As1 Rh1 Sr1 [P213, No. 198], (0 0 1) facet, t_film = 9.7 Å by mBEEF => work function φ 3.5 eV
Al2 Ni1 Rh1 [Fm-3m, No. 225], (1 1 0) facet, t_film = 4.1 Å by PBEsol (remark: doubtful) => work function φ 4.8 eV